DFT results

## KNi$_2$Se$_2$ in I4/mmm, tetragonal, (100) surface plane, 7.7 Å thick layer
LDA results
density of states within about 0.2 eV of the Fermi level: 1.056 states/eV per atom

## PtSn4 in Ccce
PBEsol results
density of states within about 0.2 eV of the Fermi level: 0.290 states/eV per atom